1. LiZrIrSn (F4̄3m): MPB, on r2SCAN+rVV10 with the gap of HSE06 minimum center-to-center spacing of two waveguides at a wavelength of 1550 nm 859 nm
2. WTcSiP (Pmm2), (111) surface: r2SCAN surface formation energy 2.22 J m⁻²
3. FeRhO₃ (R3c), gap: own, wavelength: 589, thickness: 500: r2SCAN+U with independent particles and r2SCAN+U's gap, where absorption reaches 1 per μm (remark: by direct transitions alone, 0.05 eV above the indirect gap) absorption onset (α = 1 μm⁻¹) 1.61 eV
4. PtGeS (P2₁3), carriers: electrons: HSE06 electron effective mass m* along the axis of smallest mass (HSE06 hybrid functional, spin-orbit effects excluded) 1.63 m0, electron effective mass m* along the axis of largest mass (HSE06 hybrid functional, spin-orbit effects excluded) 1.63 m0, assured HSE06 electron DOS effective mass without spin-orbit coupling 4.74 m0, Fermi-surface complexity factor for electrons from the HSE06 hybrid functional neglecting spin-orbit interaction 5.0, assured electron Fermi-surface complexity factor N_v*K* from non-SOC HSE06 4.9, smallest same-k energy spacing of the first and second conduction bands near the band edge in HSE06 without spin-orbit interaction 0.08 eV
5. Si₂O₃Se (Ima2): an optimally tuned hybrid with spin-orbit coupling calculated bandgap energy 7.31 eV
6. LuCoTe (F4̄3m), temperature: 300, bands: hse06, carriers: holes, doping: 19: strained cells' stresses (r2SCAN) longitudinal modulus used as AMSET input 202 GPa
7. Li₃MgNiO₂F₃ (P4/nmm): r2SCAN E_form -2.71 eV atom⁻¹
8. PtSiS₃ (C2/m): r2SCAN+rVV10 theoretical density 5.08 g/cm³, formation energy ΔE_cp relative to the most competing phases 36 meV atom⁻¹, cohesive energy (E_coh) 4.66 eV atom⁻¹
9. Sr₂LaSi₅ (Cmcm): r2SCAN+rVV10 net magnetic moment μ 0.00 μB/atom
10. GdTaO₃ (Amm2): r2SCAN maximum local moment m_max 6.84 μ_B, magnetisation μ_0M 0.00 T, energy gain of the FM state over the most stable alternative spin configuration -4 meV per magnetic atom
11. La2AsCl2 (R-3m): LDA modulus of rigidity 16 GPa, Young's modulus 41 GPa
12. ScAl14N15 (Cmc21): r2SCAN ε_s 8.8
13. ZnMn2WN4 (I-4), temperature: 300, mass of: W, mass: 140.0: Boltzmann equation in the hybrid HSE06, with W's mass set to 140 mean frequency-normalised phonon broadening at 300 K from HSE06 Boltzmann transport with one element's atomic mass artificially changed 0.98 %, relative coherence contribution to the lattice thermal conductivity at 300 K (BTE, HSE06, mass of one element modified) 0.37 %, relative contribution of four-phonon processes to the scattering of heat-carrying modes at 300 K, from the HSE06 Boltzmann transport equation with the atomic mass of one element modified 7.3 %, phonon mean free path at 50% cumulative lattice thermal conductivity at 300 K (BTE, HSE06, one element's mass changed) 152.3 nm
14. LuSc₂Pt₃ (Cmmm): r2SCAN volume per atom 18.4 A^3/atom
15. MgCu4P2 (P42/mnm): r2SCAN root-mean-square band velocity at E_F 5.85 10⁵ m/s, plasma energy along the a direction 2.59 eV, Drude plasma frequency for E ∥ b 2.59 eV, Drude plasma frequency for E ∥ c 3.98 eV
16. PtAu₃H (R3m): r2SCAN root-mean-square band velocity at E_F 11.15 10⁵ m/s, plasma energy along the a direction 8.03 eV, Drude plasma frequency for E ∥ b 8.03 eV, Drude plasma frequency for E ∥ c 6.78 eV
17. Ba2BiF2 (I4/mmm), (100) surface: r2SCAN+rVV10 surface formation energy 0.60 J m⁻²
18. K₂Mg₂(SO₄)₃ (P2₁3): HSE06, of the electrons alone, at long wavelengths optical refractive index 1.515, birefringence Δn 0.000; vs observed: refractive index 1.534 (langbeinite, at 589 nm)
19. K2YO2 (P-3m1), (0001) surface: r2SCAN workfunction 3.26 eV
20. Y2InN (Cmcm), (021) surface: r2SCAN surface formation energy 1.22 J m⁻²
21. CuAg₂Zn₃ (P6̄2m): r2SCAN theoretical density 9.02 g/cm³, formation energy ΔE_cp relative to the most competing phases 50 meV atom⁻¹, cohesive energy (E_coh) 2.36 eV atom⁻¹, DOS at the Fermi level 0.18 per eV per atom
22. Ba3LaLu2ScO9 (R3): r2SCAN volume per atom 16.5 A^3/atom
23. CaSn₂O₄ (Imma): r2SCAN+rVV10 net magnetic moment μ 0.00 μB/atom
24. Cu₉Zn₇Ga₂ (P3̄1m): r2SCAN theoretical density 8.59 g/cm³, formation energy ΔE_cp relative to the most competing phases 16 meV atom⁻¹, cohesive energy (E_coh) 2.94 eV atom⁻¹, DOS at the Fermi level 0.23 per eV per atom